Simulation summary

formula; symmetry; method; remark; formation energy per atom [eV per atom]; observed
CoNiCu; No. 156; DFT-r2SCAN; doubtful: it includes the strain energy of another functional's geometry; 0.06; -
KInSn; No. 216; DFT-PBE; -; -0.08; -
Hf₂CoPtSi₄; No. 6; DFT-PBE; doubtful: it includes the strain energy of another functional's geometry; -0.46; -
In₂Ga₂AlN₅; No. 119; DFT-PBEsol; -; -0.47; -
rutile SnO2; P42/mnm; r2SCAN+rVV10; doubtful: it includes the strain energy of another functional's geometry; -2.04; formation enthalpy -577.6 kJ/mol (298 K)
ordered InP₀.₄Sb₀.₆; No. 160; DFT (LDA); doubtful: it includes the strain energy of another functional's geometry; -0.08; -
Hf₂ZrTiO₈; No. 160; SevenNet-0 (machine-learned potential); -; -3.29; -
VZrSSe₃; No. 156; DFT (LDA); doubtful: it includes the strain energy of another functional's geometry; -1.10; -
Mg2LaCo9; R-3m; DFT-PBEsol; -; 0.00; -
KCaZrNbO₆; No. 216; MACE-MPA-0 (machine-learned potential); -; -2.93; -
SnSSe; No. 164; DFT (LDA); doubtful: it includes the strain energy of another functional's geometry; -0.42; -
HfZr₂Se₆; No. 139; DFT-PBEsol; doubtful: it includes the strain energy of another functional's geometry; -1.01; -
Fe₄Co₃Mn; No. 65; DFT-PBE; -; -0.01; -
wurtzite BP; -; PW91; -; -0.43; BP (cubic, F-43m): formation enthalpy -27.6 kcal/mol (298 K)
TiMoSSe₃; No. 156; DFT-PBE; doubtful: it includes the strain energy of another functional's geometry; -0.86; -
InB₃N₄; No. 187; r2SCAN+rVV10; doubtful: it includes the strain energy of another functional's geometry; 0.73; -